Simulation summary

At the transition-state theory on ωB97M-V//r²SCAN+rVV10 level, the reaction [C7H18NO2Si]* + Ru(tmm)(CO)3 → [C7H18NO2Si]Ru(tmm)(CO)2* + CO (Ru(tmm)(CO)3 = tricarbonyl(trimethylenemethane)ruthenium) at a full inhibitor layer of (3-aminopropyl)triethoxysilane (bound by APTES + H* → SiC7H18NO2* + C2H6O; 0.7 per nm²) on methyl-functionalized amorphous SiO2 (model of SiOCH) with 2.8 Si-CH3/nm² and 1.4 OH/nm² (in-plane cell area 1.45 nm², pressure of the gas 10 Pa) (remark: not checked against measurements; an unconfirmed saddle; one patch of a glass that a learned potential made; the slab may have a lower form; with estimated vibrations) shows an Ea(from adsorbed state, 250 °C) in the Arrhenius rate law of 1.83 eV, a log10 of the rate constant from the adsorbed state in s⁻¹ at 250 °C of -4.6, a log10 kr (reverse reaction, kr in s⁻¹) at 250 °C of 1.1 and a decadic logarithm of the reaction probability per incident molecule at 250 °C of -16.3.

At the r²SCAN+rVV10 level, an inhibitor layer of dichlorodimethylsilane (bound by SiMe2Cl2 → SiC2H6Cl* + Cl*) on clean Cu(111) (1.48 nm² surface unit cell) (remark: this method missed its lab check on layers' densities and losses; this layer may not form) shows a maximum coverage before sites run out or added molecules gain over 0.5 eV less than the first of 2.0 molecules per nm².

According to transition-state theory on optB88-vdW//r²SCAN+rVV10, the reaction [O]* + Mo(cht)(CO)3 → [O]Mo(cht)(CO)2* + CO (Mo(cht)(CO)3 = tricarbonyl(cycloheptatriene)molybdenum) at a full inhibitor layer of acetic acid (bound by AcOH → C2H3O* + O* + ½ H2; 3.9 per nm²) on bare Mo(110) (1.54 nm² cell, gas at 10 Pa) (remark: not checked against measurements; a spectator ligand has slipped on or left its metal; with estimated vibrations) has an Arrhenius activation energy for desorption of the gaseous product at 250 °C of 0.96 eV and a log10 of the desorption rate constant of the gaseous product in s⁻¹ at 250 °C of 8.8.

At the transition-state theory on rev-vdW-DF2//r²SCAN+rVV10 level, H2O adsorbed on a full inhibitor layer of trimethoxy(propyl)silane (bound by Si(nPr)(OMe)3 → SiC6H15O3* + ½ H2; 1.8 per nm²) on clean Pt(111) (1.67 nm² surface unit cell) (remark: r2SCAN+rVV10 missed its lab check on layers' densities and losses) shows an Arrhenius activation energy of molecular desorption at 250 °C of 0.36 eV, a log10 of the rate coefficient for molecular desorption in s⁻¹ at 150 °C of 11.4, a log10 of the rate coefficient for molecular desorption in s⁻¹ at 250 °C of 12.2, a log10 of the rate coefficient for molecular desorption in s⁻¹ at 350 °C of 12.7 and a log10 of the rate coefficient for molecular desorption in s⁻¹ at 450 °C of 13.1.

At the rev-vdW-DF2//r²SCAN+rVV10 level, the reaction Ru(cymene)(chd) → Ru(cymene)* + chd* (Ru(cymene)(chd) = (1,3-cyclohexadiene)(p-cymene)ruthenium) at a full inhibitor layer of aniline (bound by aniline → C6H6N* + ½ H2; 4.5 per nm²), less one molecule per cell, on clean (100) surface of TiN (1.78 nm² surface unit cell) (remark: not checked against measurements; a structure isn't fully relaxed; from a constrained structure, not a true saddle; the inhibitors move aside, over an unknown barrier) shows a ΔE‡ relative to the separated reactants of 4.97 eV.

According to transition-state theory on rev-vdW-DF2//r²SCAN+rVV10, HfCl4 adsorbed on a full inhibitor layer of benzenethiol (bound by PhSH → C6H5S* + ½ H2; 2.0 per nm²) on clean W(110) (1.48 nm² surface unit cell) (remark: not checked against measurements; with estimated vibrations) has an Arrhenius activation energy of molecular desorption at 250 °C of 0.58 eV, a log10 of the rate coefficient for molecular desorption in s⁻¹ at 150 °C of 11.4 and a log10 of the rate coefficient for molecular desorption in s⁻¹ at 250 °C of 12.7.

According to transition-state theory on optB88-vdW//r²SCAN+rVV10, tricarbonyl(trimethylenemethane)ruthenium adsorbed on a full inhibitor layer of butyl(dimethylamino)dimethylsilane (bound by SiMe2(nBu)(NMe2) → SiC8H20N* + ½ H2; 1.9 per nm²), less one molecule per cell, on clean Ru(0001) (1.57 nm² surface unit cell) (remark: not checked against measurements; with estimated vibrations) has an Arrhenius activation energy of molecular desorption at 250 °C of 3.29 eV, a log10 of the rate coefficient for molecular desorption in s⁻¹ at 150 °C of -21.0, a log10 of the rate coefficient for molecular desorption in s⁻¹ at 250 °C of -13.5 and a log10 of the rate coefficient for molecular desorption in s⁻¹ at 350 °C of -8.4.

At the transition-state theory on HSE06-D3(BJ)//r²SCAN+rVV10 level, the reaction Ru(dmbd)(CO)3 → Ru(dmbd)(CO)2* + CO (Ru(dmbd)(CO)3 = tricarbonyl(2,3-dimethylbutadiene)ruthenium) on Si(110) slab with one H adsorbed on each Si atom of the top layer (in-plane cell area 1.25 nm², pressure of the gas 10 Pa) (remark: r2SCAN+rVV10 missed its lab check on sticking probabilities) shows an Ea(from adsorbed state, 250 °C) in the Arrhenius rate law of 1.57 eV, a log10 of the rate constant from the adsorbed state in s⁻¹ at 250 °C of -1.8, a log10 kr (reverse reaction, kr in s⁻¹) at 250 °C of 6.6 and a decadic logarithm of the reaction probability per incident molecule at 250 °C of -15.3.

According to r²SCAN+rVV10, the reaction Si-H* + MoCl5 → Si-Cl* + MoHCl4 on hydrogen-terminated 4H-SiC(0001) surface with one H bonded to each topmost Si (0.98 nm² surface unit cell) (remark: on the hexagonally stacked one of this polytype's two terraces) has a Si–Cl separation at the saddle point for the bond that forms of 2.75 Å, a Mo–H separation at the saddle point for the bond that forms of 1.90 Å, a dTS(Si–H) of the bond cleaved in the reaction of 1.89 Å, a dTS(Mo–Cl) of the bond cleaved in the reaction of 2.41 Å, a lower limit on the imaginary-mode wavenumber at the TS of 214 cm⁻¹ and a ZPE contribution to the energy of the transition state measured from the separated reactants of -0.06 eV.

According to rev-vdW-DF2//r²SCAN+rVV10, the reaction O-H* + Ru(acac)3 → O-Ru(acac)2* + Hacac (Ru(acac)3 = tris(acetylacetonato)ruthenium) on disordered RuO2 layer on Ru(0001), with 3.8 OH per nm² (a model of ruthenium's native oxide) (1.57 nm² surface unit cell) (remark: not checked against measurements; its electronic state is in doubt; one patch of a glass that a learned potential made) has a final-state energy with products adsorbed, relative to reactants at infinite separation of -1.14 eV, a ΔE_rxn (separated reactants → separated products) of 0.07 eV, a ΔE, separated reactants → separated products, annealed surface of -0.98 eV and an energy required to desorb the gaseous product of 1.21 eV.

According to transition-state theory on rev-vdW-DF2//r²SCAN+rVV10, the reaction Mo(NtBu)2(NMe2)2 → Mo(NtBu)2(NMe2)* + NMe2* (Mo(NtBu)2(NMe2)2 = bis(tert-butylimido)bis(dimethylamido)molybdenum) on (0001) surface of wurtzite CoO bearing 5.7 bridging OH groups per square nanometre, representing cobalt native oxide (in-plane cell area 1.40 nm², pressure of the gas 10 Pa) (remark: this method missed its lab check on sticking probabilities; a lower path may exist; this method nearly closes the oxide's gap; with estimated vibrations) has a log10 of the rate constant from the adsorbed state in s⁻¹ at 250 °C of 6.0.

At the transition-state theory on r²SCAN+rVV10 (no better than guessing on published processes) level, the initial uptake of (cyclopentadienyl)trimethoxohafnium with no inhibitor on adsorbate-free Cu(111) paired with hydroxylated monoclinic-phase ZrO2(-111) bearing 4.5 bridging OH per square nanometre (precursor partial pressure 10 Pa) (remark: this method missed its lab check on sticking probabilities; first steps on ideal surfaces, not a film's selectivity; this approach missed its lab check on selectivity; uptake on ZrO2 may be too high) shows a log10 of the uptake rate ratio of Cu(111) to ZrO2 at 150 °C of -1.2.

At the transition-state theory on rev-vdW-DF2//r²SCAN+rVV10 level, the reaction HfCl4 → HfCl3* + Cl* at a full inhibitor layer of (dimethylamino)trimethylsilane (bound by SiMe3(NMe2) → SiC5H14N* + ½ H2; 1.9 per nm²), less one molecule per cell, on clean Ir(111) (in-plane cell area 1.59 nm², pressure of the gas 10 Pa) (remark: not checked against measurements; with estimated vibrations) shows an Ea(from adsorbed state, 250 °C) in the Arrhenius rate law of 0.45 eV, a log10 of the rate constant from the adsorbed state in s⁻¹ at 250 °C of 8.8, a log10 kr (reverse reaction, kr in s⁻¹) at 250 °C of 11.0 and a lg(rf / s⁻¹) per site, reverse reaction excluded, T = 250 °C of 4.1.

At the rev-vdW-DF2//r²SCAN+rVV10 level, the reaction Ru(EtCp)2 → Ru(EtCp)* + EtCp* (Ru(EtCp)2 = bis(ethylcyclopentadienyl)ruthenium) on hydroxylated hexagonal La2O3(0001) slab with a surface OH concentration of 10.0 nm⁻² (1.20 nm² surface unit cell) (remark: not checked against measurements; the slab has a lower form; the surface has many forms, and lower ones may exist) shows an energy change from isolated reactants to adsorbed products, surface annealed of 1.42 eV.

At the transition-state theory on optB88-vdW//r²SCAN+rVV10 level, the reaction MoCl5 → MoCl4* + Cl* at a full inhibitor layer of butylphosphonic acid (bound by BuPO3H2 → PC4H10O3* + ½ H2; 5.4 per nm²) on clean Co(0001) (in-plane cell area 1.47 nm², pressure of the gas 10 Pa) (remark: not checked against measurements; a surface atom is drawn up, over an unknown barrier; an upper limit; from a constrained structure, not a true saddle; the true top may be higher; with estimated vibrations) shows a decadic logarithm of the reaction probability per incident molecule at 400 °C of -31.1.

According to r²SCAN+rVV10, an inhibitor layer of aniline (bound by aniline + OH* → C6H6N* + H2O) on GaN(0001) surface terminated by OH on three quarters of the top Ga and by H2O on the remaining quarter (1.0 molecules per nm² in a 1.05 nm² surface cell) (remark: sensitive to the site; some protons have moved; the slab has a lower form; this layer may not form) has an absolute energy of the slab's highest occupied level (vs. vacuum) of -6.31 eV and a conduction-band edge of the slab with respect to the vacuum level of -3.35 eV.

According to HSE06-D3(BJ)//r²SCAN+rVV10, trichloro(cyclopentadienyl)hafnium adsorbed on a full inhibitor layer of butanethiol (bound by BuSH + OH* → C4H9S* + H2O; 3.3 per nm²), less one molecule per cell, on amorphous HfO2 with 6.7 OH per nm² (1.19 nm² cell) (remark: not checked against measurements; one patch of a glass that a learned potential made) has an energy of molecular adsorption, with negative values meaning bound of -1.67 eV.

According to r²SCAN+rVV10, the reaction Ru(C5H5)* + H2 → RuH(C5H5)* + H* (with that H on an atom that held the fragment) on amorphous Al2O3 with 7.2 OH per nm², carrying the product of O-H* + RuCp2 → O-Ru(C5H5)* + CpH (1.11 nm² cell) (remark: one patch of a glass that a learned potential made; the slab has a lower form) has a Bader charge on the reacting O atom in the transition state of -1.51 e and a Bader charge on the reacting Ru atom in the transition state of 0.69 e.

According to HSE06-D3(BJ)//r²SCAN+rVV10, the reaction Ru(C6H6)(chd) → Ru(C6H6)* + chd (Ru(C6H6)(chd) = (benzene)(1,3-cyclohexadiene)ruthenium) on β-phase Si3N4(0001) covered by 6.0 OH and 6.0 NH per nm² (1.50 nm² surface unit cell) (remark: not checked against measurements; the slab has a lower form) has a final-state energy with products adsorbed, relative to reactants at infinite separation of 2.63 eV, a ΔE_rxn (separated reactants → separated products) of 2.75 eV and an energy required to desorb the gaseous product of 0.11 eV.

At the transition-state theory on HSE06-D3(BJ)//r²SCAN+rVV10 level, the reaction Ru(acac)2* + H2 → RuH(acac)* + Hacac on amorphous WO3 with 4.1 OH per nm² (a model of tungsten's native oxide), carrying the product of O-H* + Ru(acac)3 → O-Ru(acac)2* + Hacac (in-plane cell area 1.46 nm², pressure of the gas 10 Pa) (remark: not checked against measurements; an approximate top, which may be no true saddle; an unconfirmed saddle; one patch of a glass that a learned potential made; the precursor's own reaction is doubtful; with estimated vibrations) shows an Ea(from adsorbed state, 250 °C) in the Arrhenius rate law of 1.33 eV, a log10 of the rate constant from the adsorbed state in s⁻¹ at 250 °C of -1.4, a log10 kr (reverse reaction, kr in s⁻¹) at 250 °C of 7.4 and a decadic logarithm of the reaction probability per incident molecule at 250 °C of -14.5.

At the transition-state theory on optB88-vdW//r²SCAN+rVV10 level, H2 adsorbed on amorphous MoO3 with 4.1 OH per nm² (a model of molybdenum's native oxide), carrying the product of O-H* + Ru(tmm)(CO)3 → O-Ru(CO)3(tmm·H)* (1.46 nm² cell, gas at 10 Pa) (remark: not checked against measurements; one patch of a glass that a learned potential made) shows a log10 θeq of the intact molecule at 250 °C, neglecting reactions of -6.1.

According to rev-vdW-DF2//r²SCAN+rVV10, the reaction Ge-H* + MoO2Cl2 → Ge-MoO2Cl* + HCl on Si0.5Ge0.5(100), with OH on each dimer's Si and H on its Ge, on alternate sides of the row (1.22 nm² cell) (remark: not checked against measurements; one random arrangement of the alloy) has a ΔE, separated reactants → separated products, annealed surface of 0.01 eV.

According to optB88-vdW//r²SCAN+rVV10, the reaction MoCl5 → MoCl4* + Cl* at a full inhibitor layer of aniline (bound by aniline + OH* → C6H6N* + H2O; 4.9 per nm²) on hydroxylated wurtzite ZnO(0001), with 5.6 bridging OH per nm² (1.44 nm² cell) (remark: not checked against measurements; a structure isn't fully relaxed; from a constrained structure, not a true saddle; the polar slab has an unscreened field) has a ΔE‡ relative to the separated reactants of 6.10 eV and a transition-state energy difference between the inhibited and uninhibited surfaces (inhibited − uninhibited, each at its best site) of 10.08 eV.

At the RPBE//r²SCAN+rVV10 level, the reaction Ru(dmbd)(CO)3 → C9H9O3Ru* + H* (by C-H scission, with the H going to the surface's N; Ru(dmbd)(CO)3 = tricarbonyl(2,3-dimethylbutadiene)ruthenium) on distorted bare cubic TaN(100) surface (1.54 nm² surface unit cell) (remark: r2SCAN+rVV10 missed its lab check on barriers; a structure isn't fully relaxed; includes a rearrangement of the surface; its electronic state is in doubt; the adsorbed molecule has a nearly broken bond; the ideal slab's distortion is peculiar to this cell) shows an activation barrier relative to the adsorbed state of 2.03 eV.